First-principles data

[HSE06 on r2SCAN geometries] amorphous In-Zn oxide (In:Zn = 1:5), Zn atom (bonded to 4 O; 3.66 Å from the defect) (the higher in coupling of 2 such) at an O vacancy holding one H (charge -1; as H on metal; the missing O was bonded to 1 In and 3 Zn; nearest metals Zn at 1.9 Å, Zn at 2.0 Å, Zn at 2.1 Å, In at 2.6 Å and Zn at 3.1 Å) (remark: such values missed their lab check; a learned potential made the glass; metals trap two of the electrons, and in HSE06 such forms are almost never as stable as charge +1; the sign means little, as η is near 1): ⁶⁷Zn quadrupolar coupling constant C_Q = -12.2 MHz
[HSE06 on r2SCAN geometries] a-GaZnO (Ga:Zn = 5:1), Ga atom (bonded to 4 O; 2.92 Å from the defect) at interstitial H (charge -1; as H on metal; nearest metals Ga at 1.6 Å, Ga at 2.3 Å, Ga at 2.8 Å, Ga at 2.9 Å and Zn at 3.0 Å) (remark: such values missed their lab check; a learned potential made the glass; usually not the lowest form at this charge): gallium-71 quadrupolar coupling C_Q = -12.0 MHz
[r²SCAN] C (space group Fd-3m), Mg on C's site next to N on C's site, in its lowest form at each charge: lowest principal value of the force dipole tensor at defect charge q = 0 (positive when it dilates the crystal) = 23.2 eV, median of the three elastic dipole tensor eigenvalues for the defect with charge 0 (positive when the crystal tends to expand) = 31.0 eV, largest principal value of the elastic dipole tensor in charge state 0 (positive for lattice expansion) = 31.2 eV
[rev-vdW-DF2] solid Fe(C5H3BrI)(C5H5) (C5H3BrI has SMILES Brc1c[cH-]cc1I), molecular crystal, space group P212121, 4 formula units per primitive cell (remark: this method missed its lab check on differences between like compounds): zero-point energy change on sublimation = -1.2 kJ/mol
[HSE06 on r2SCAN geometries] amorphous oxide with a metal composition of In:Ga:Zn = 4:1:1, Ga atom (bonded to 4 O; to 5 O without the defect; 3.75 Å from the defect) at interstitial H (charge -1; as H on metal; nearest metals In at 1.8 Å, In at 2.1 Å, Zn at 3.0 Å, In at 3.1 Å and In at 3.4 Å) (remark: such values missed their lab check; a learned potential made the glass; usually not the lowest form at this charge): gallium-71 quadrupolar coupling C_Q = 22.9 MHz
[ωB97M-V without VV10//ωB97X-D3(BJ)] gaseous AsMe2(OSiMe3), name: dimethyl(trimethylsiloxy)arsine: μ_tot = 0.74 D
[HISS] silicon, Te–O defect pair (Te(Si)–O(i)), net spin 0 μB at charge +2 and 1 μB at charge +1 (remark: such values missed their lab check): Franck–Condon energy EFC in final charge state +2, from the ground-state geometry of initial charge state +1 = 0.04 eV, Huang-Rhys parameter for charge state +2, from the relaxed geometry of charge state +1 = 1.4, effective phonon frequency ħΩ for charge state +2 in the +2/+1 configuration coordinate diagram = 28 meV, Franck–Condon energy EFC in final charge state +1, from the ground-state geometry of initial charge state +2 = 0.03 eV, Huang-Rhys parameter for charge state +1, from the relaxed geometry of charge state +2 = 1.3, effective phonon frequency ħΩ for charge state +1 in the +2/+1 configuration coordinate diagram = 25 meV
[optB86b-vdW on r2SCAN geometries] Nb4N3 (space group I4/mmm), Na diffusion via vacancies, on Nb's site, paired with a vacancy of Nb (remark: not checked against measurements; activation energies built on it missed their lab check): migration energy in the (001) plane = 3.43 eV, upper bound on the 3D migration barrier = 4.66 eV, highest transition-state energy among the impurity hops, referenced to the ground-state impurity–vacancy complex = 2.53 eV